Calculated properties

Calculations on Zr substituting for Ti in Ti2In (space group I4/mmm) (1 in 18) with HSE (remark: doubtful: it relaxed to a cell whose proportions differ from the given one's by over 8%) yield a substitutional energy of -0.1 eV.
With r²SCAN+D3(BJ), we obtain for AgAuAsPO4 (space group Pm) a mean nearest-neighbour (NN) distance of phosphorus for a coordination number of 3 of 1.638 Å and a mean nearest-neighbour (NN) distance of arsenic for a coordination number of 3 of 1.771 Å.